formula & case & functional & remark & energy relative to the polar form [meV per 10-atom cell] \\
\hline
a CuInP2S6-type monolayer of CuLaP2Se6 & in a form with the mobile ion in the middle plane, moved towards the phosphorus, on the polar form's lattice & DFT-PBEsol & not checked against measurements & 116.15 \\